DFT results

According to RPBE on r²SCAN+rVV10 geometries, one Ga atom on free-standing monolayer 1T-TiS2 with one S vacancy in the upper face (remark: not checked against measurements) has a barrier to pass through the sheet from where it lands (from above) of 2.38 eV and a barrier to pass through the sheet from where it lands (from below) of 2.37 eV.
According to RPBE on r²SCAN+rVV10 geometries, Co single atom on pristine 1T-phase HfSe2 monolayer, free-standing (remark: not checked against measurements; assumes that the spin changes freely) has a barrier to pass through the sheet from where it lands of 1.43 eV and a barrier to pass through the sheet from its deepest site of 1.64 eV.
At the r²SCAN+rVV10 level, Sb adatom on free-standing 1L 1H-WSe2 with one V_W point defect (remark: not checked against measurements; a trap on the path costs more to leave; from below, a trap on the path costs more to leave; assumes that the spin changes freely; leaving the opening costs more) shows a barrier to pass through the sheet from where it lands (from above) of 1.21 eV and a barrier to pass through the sheet from where it lands (from below) of 1.21 eV.
According to HSE06+rVV10 on r²SCAN+rVV10 geometries, one V atom on a perfect, vacancy-free 1H-WSe2 ML sheet (freestanding) (remark: not checked against measurements; the top is a crossing of two electronic states; a trap on the path costs more to leave; assumes that the spin changes freely) has a barrier to pass through the sheet from where it lands of 1.52 eV.